First-principles data

According to r²SCAN, Al2SiSe(110) (Pna21, orthorhombic) (remark: may be polar) has a surface formation energy of 0.69 J/m^2.
According to GGA-PBEsol, Rh2WO6(10-12) (P-31m, trigonal) has a surface formation energy of 1.58 J/m^2.
According to r²SCAN, Hf3ZnC2Bi(001) (C2/m, monoclinic) has a surface formation energy of 2.33 J/m^2.
At the r²SCAN level, LaAlN2(101) (I-42d, tetragonal) shows a surface formation energy of 1.17 J/m^2.
At the r²SCAN level, sulphur dioxide(100) (Aea2, orthorhombic) shows a surface formation energy of 0.07 J/m^2.
At the r²SCAN+rVV10 level, the (0001) surface of LaO (P3m1) shows a surface formation energy of 0.55 J/m^2.
At the r²SCAN level, the (010) surface of CsBiMo2O8 (Pccm) (remark: may be polar) shows a surface formation energy of 0.97 J/m^2.
At the r²SCAN level, CaCdO2(100) (I41/amd, tetragonal) shows a surface formation energy of 0.76 J/m^2.
According to r²SCAN, the (210) surface of orthorhombic Y2TiO5 (Pnma) has a surface formation energy of 0.91 J/m^2.
At the r²SCAN level, the (221) surface of Ni3Ga (Pm-3m) shows a surface formation energy of 2.07 J/m^2.
At the GGA-PBEsol level, the (01-18) surface of NaCaTa2N4 (R-3m) shows a surface formation energy of 0.94 J/m^2.
At the r²SCAN+rVV10 level, ordered Hg0.75Cd0.25Se(120) (Pmn21, orthorhombic) shows a surface formation energy of 0.30 J/m^2.